Computed values

WPd3 (P63/mmc) by HSEsol -> lowest optical phonon at the zone centre (negative if imaginary) 99.56 cm⁻¹
LaPbSOCl (No. 6) by DFT-HSE06 -> mean distance from O to its 4 nearest neighbours 2.481 Å, mean distance from S to its 4 nearest neighbours 2.825 Å
Pd2AuCu3 (P4/mmm) by DFT (LDA) -> lowest optical phonon at the zone centre (negative if imaginary) 97.47 cm⁻¹
stannite Cu2ZnSiTe4 (I-42m) by MS1 -> computed smallest direct gap 0.552 eV; vs expt.: band gap 1.47 eV (tetragonal)